[rev-vdW-DF2//r²SCAN+rVV10] H2S adsorbed on hydroxylated bixbyite In2O3(111), with 3.4 bridging OH per nm², coverage 0.56 per nm², reacted: split into SH (on In) and H (on O), 1 S-H bond opened (remark: not checked against measurements; other products may be lower): reactive adsorption energy from the gas (negative if exothermic) = -1.29 eV